Computed values

A Zn atom (bonded to 4 O at 1.84 to 2.13 Å; 5.4 Å from the defect's centre; 1.7 Å into the amorphous InGaZnO4 from the interface) at an O vacancy with added H (charge +3; 0.3 Å into the amorphous InGaZnO4 from the interface) in a stack of a-SiO2 on a-InGaZnO4 (model 2) was studied in HSE (remark: one small model of the interface; includes a wider rearrangement of the stack; atoms move off their sites; the passivant doesn't stay bonded at the defect), where its ground-state intrinsic atomic orbital charge q_IAO of Zn equals 1.53 e.